{"compound": "Ni₂InAuSn₂", "space_group": "P4̄m2", "system": "at the lattice parameters of Cu₂InAuSn₂", "method": "BEEF-vdW", "calculated bandgap energy [eV]": 0.00}
{"compound": "Rh₃Ag", "space_group": "Cmmm", "method": "DFT-r2SCAN", "bulk resistivity at room temperature [micro-ohm cm]": 17.1}
{"compound": "BiTeF", "space_group": "P63mc", "method": "PET-MAD-S 1.6 (machine-learned potential)", "volume [Å3/atom]": 28.0}
{"compound": "Y₃PtGa₃Si₂", "space_group": "P6̄2m", "method": "HSEsol", "calculated bandgap energy [eV]": 0.00}